Benchmark for Ta4FeP (P4/mcc)

Lattice constant a
- calculated, r2SCAN meta-GGA: 6.076 Å
- calculated, DFT (PBE): 6.11 Å
- calculated, DFT (PBEsol): 6.059 Å
- experiment: 6.101 Å (Nb4CoSi type, X-ray diffraction)

Lattice constant c
- calculated, r2SCAN meta-GGA: 5.072 Å
- calculated, DFT (PBE): 5.085 Å
- calculated, DFT (PBEsol): 5.031 Å
- experiment: 5.006 Å (Nb4CoSi type, X-ray diffraction)

Density
- calculated, DFT (PBEsol): 14.58 g/cm³
- calculated, r2SCAN meta-GGA: 14.37 g/cm³
- experiment: 14.45 g/cm³ (Nb4CoSi type, X-ray density, X-ray diffraction)